{"formula": "hexagonal ordered Ta0.6Nb0.4N", "sg": "#187", "case": "neutral vacancy on the N sublattice (next to 6 Nb), 40-atom cell, from the pure elements", "xc": "DFT (r2SCAN)", "formation energy [eV]": 4.87}
{"formula": "La2GaAl7", "sg": "P-4m2", "case": "neutral Al vacancy (site 2 of 5), 30-atom cell, from the pure elements", "xc": "PET-MAD-S 1.6 (machine-learned potential)", "formation energy [eV]": 0.87}
{"formula": "cubic Sc2IrAg", "sg": "#225", "case": "neutral vacancy on the Ag sublattice, 32-atom cell, from the pure elements", "xc": "DFT-PBEsol", "formation energy [eV]": 0.51}
{"formula": "trigonal ordered SnS1.5Se0.5", "sg": "#156", "case": "neutral vacancy on the Se sublattice, 24-atom cell, from the pure elements", "xc": "PBEsol+D3", "remark": "doubtful: it includes the strain energy of another functional's geometry", "formation energy [eV]": 1.56}
{"formula": "triclinic Tl2CN2 (thallium carbodiimide)", "sg": "#2", "case": "neutral N on the C site (site 2 of 2), 30-atom cell, from the pure elements", "xc": "PET-MAD-S 1.6 (machine-learned potential)", "formation energy [eV]": 1.25}
{"formula": "trigonal In6Ga2N5As3", "sg": "#156", "case": "neutral vacancy on the In sublattice (site 3 of 6), 48-atom cell, from the pure elements", "xc": "DFT (r2SCAN)", "formation energy [eV]": 5.14}
{"formula": "monoclinic Sr7In3O2", "sg": "#10", "case": "neutral vacancy on the In sublattice (next to 12 Sr), 24-atom cell, from the pure elements", "xc": "r²SCAN+SOC", "formation energy [eV]": 2.75}
{"formula": "In3AlAs4", "sg": "P3m1", "case": "neutral As-on-Al antisite, 32-atom cell, from the pure elements", "xc": "DFT-PBEsol", "formation energy [eV]": 1.69}
{"formula": "trigonal PdAu3In3Sn3", "sg": "#156", "case": "neutral Sn on the Au site (next to 1 Au, 1 In and 6 Sn), 30-atom cell, from the pure elements", "xc": "PET-MAD-S 1.6 (machine-learned potential)", "formation energy [eV]": 0.95}
{"formula": "rhombohedral ScPt2Zn2Ga2", "sg": "#166", "case": "neutral Ga on the Pt site, 28-atom cell, from the pure elements", "xc": "r²SCAN+D3(BJ)-ATM+SOC", "remark": "doubtful: it includes the strain energy of another functional's geometry", "formation energy [eV]": 1.30}
{"formula": "orthorhombic GaAl5Sb6", "sg": "#25", "case": "neutral Ga on the Sb site (site 1 of 4), 48-atom cell, from the pure elements", "xc": "r²SCAN+D3(BJ)", "remark": "doubtful", "formation energy [eV]": 2.17}
{"formula": "HfSTe", "sg": "P21/m", "case": "neutral Cu interstitial, 24-atom cell, from the pure elements", "xc": "r²SCAN+D3(BJ)", "formation energy [eV]": 0.92}
{"formula": "tetragonal YMn2Al2C", "sg": "#123", "case": "neutral vacancy on the Mn sublattice, 24-atom cell, from the pure elements", "xc": "DFT (r2SCAN)", "formation energy [eV]": 1.67}
{"formula": "Co3NiP4", "sg": "Pm", "case": "neutral P vacancy (next to 5 Co and 1 Ni), 32-atom cell, from the pure elements", "xc": "SevenNet-0 (machine-learned potential)", "formation energy [eV]": 1.82}
{"formula": "tetragonal Pt5ZnAs", "sg": "#123", "case": "neutral Zn on the As site, 28-atom cell, from the pure elements", "xc": "hybrid DFT (HSE06)", "remark": "doubtful: it includes the strain energy of another functional's geometry", "formation energy [eV]": 1.39}
{"formula": "BaPtBiO6", "sg": "P312", "case": "neutral O vacancy, 27-atom cell, from the pure elements", "xc": "DFT (r2SCAN)", "formation energy [eV]": 0.98}
{"formula": "tetragonal TiS2 (titanium disulfide)", "sg": "#87", "case": "neutral vacancy on the S sublattice (site 1 of 2), 36-atom cell, Ti-rich", "xc": "PET-OMat-S (machine-learned potential)", "formation energy [eV]": -0.71}
{"formula": "CaLa4Se5", "sg": "I4/m", "case": "neutral Ca interstitial, 30-atom cell, from the pure elements", "xc": "hybrid DFT (HSE06)", "remark": "doubtful: it includes the strain energy of another functional's geometry", "formation energy [eV]": 4.15}
{"formula": "orthorhombic SnSi7C2Ge6", "sg": "#44", "case": "neutral interstitial Cu atom, 32-atom cell, from the pure elements", "xc": "hybrid DFT (HSE06)", "remark": "doubtful: it includes the strain energy of another functional's geometry", "formation energy [eV]": -0.09}
{"formula": "tetragonal Hf2Pt9Pd", "sg": "#123", "case": "neutral vacancy on the Pt sublattice (site 3 of 4), 24-atom cell, from the pure elements", "xc": "r²SCAN-L", "remark": "doubtful: it includes the strain energy of another functional's geometry", "formation energy [eV]": 1.61}
{"formula": "CdSnSe2", "sg": "P-1", "case": "neutral H interstitial, 24-atom cell, from the pure elements", "xc": "hybrid DFT (HSE06)", "remark": "doubtful: it includes the strain energy of another functional's geometry", "formation energy [eV]": 1.52}
{"formula": "tetragonal IrCuIn4", "sg": "#123", "case": "neutral vacancy on the Ir sublattice, 24-atom cell, from the pure elements", "xc": "r²SCAN+rVV10", "formation energy [eV]": 1.04}
{"formula": "trigonal MgCd5STe5", "sg": "#156", "case": "neutral Cd on the Te site (site 1 of 5), 36-atom cell, from the pure elements", "xc": "r²SCAN+D3(BJ)", "remark": "doubtful: it includes the strain energy of another functional's geometry", "formation energy [eV]": 3.53}
{"formula": "tetragonal PtIn6", "sg": "#123", "case": "neutral vacancy on the Pt sublattice, 28-atom cell, Pt-rich", "xc": "DFT (r2SCAN)", "formation energy [eV]": 1.51}